DFT results

Calculations on N on O's site next to a vacancy of Al in theta-Al2O3 in C2/m (charge -2, spin 1, on the Al site with 4 O at a mean 1.77 Å and the O site with 3 Al at a mean 1.83 Å, about Cs symmetry, nucleus: O with 3 Al at 1.76 to 1.85 Å, 2.7 Å from the atom with the most spin, mean of 2 alike) with HSE06 yield an isotropic part of the ¹⁷O hyperfine tensor of -5.30 MHz, a ¹⁷O anisotropic hfi parameter (A∥ − a)/2 of -2.15 MHz, an e²qQ/h for ¹⁷O of 4.07 MHz, an asymmetry parameter of the electric-field-gradient (EFG) tensor of 0.17, an atomic spin population (Voronoi partitioning) of 0.021 electrons and a net s-electron spin within the atom's projector augmented-wave sphere of 0.001 electrons.
With transition-state theory with Eckart tunneling on r2SCAN-D4//ωB97X-D3(BJ), we obtain for vapor-phase HBr addition to MoOCl4 producing Mo(OH)BrCl4 (remark: not checked against measurements; may be far slower at low pressure) a log10 of the high-pressure-limit rate constant (cm³ molecule⁻¹ s⁻¹) at 100 °C of -24.5, a log10 of the high-pressure-limit rate constant (cm³ molecule⁻¹ s⁻¹) at 200 °C of -22.2, a log10 of the high-pressure-limit rate constant (cm³ molecule⁻¹ s⁻¹) at 300 °C of -20.7 and a log10 of the high-pressure-limit rate constant (cm³ molecule⁻¹ s⁻¹) at 400 °C of -19.5.
With r2SCAN+rVV10, we obtain for the band of the Si-O stretch of O bonded to Hf and Si (mixed with the Hf-O stretch of O bonded to Hf and Si; one mode per cell) at the reacting site after the step Hf-O-H* + HfCl4 → Hf-O-HfCl3* + HCl (earlier: HfCl4 binds at O-H and loses Cl as HCl, then H2O replaces the grafted group's Cl with OH, releasing HCl (three times)) on α-cristobalite SiO2(101) with 4.9 single silanols per nm² (1.6 nm² cell) (remark: the product may have lower forms) a relative contribution of the named vibration to the band of 68 %.
With HSE06-D3(BJ)//r2SCAN+rVV10 with a ωB97M-V cluster correction, we obtain for the etch step (*Ge)2(*GeH)Ge(OH) + H2O(g) → (*Ge)(*GeH)Ge(OH)2 + *GeH (H2O breaking the Ge-Ge back bond) on dimerized Ge(100)-(2×1) with one terminal Ge-H bond per dimer atom (in-plane cell area of 1.28 nm²) (remark: not checked against measurements) a reactant adsorption energy (negative if bound) of -0.47 eV and a ΔE_rxn from isolated reactants to product of 0.45 eV.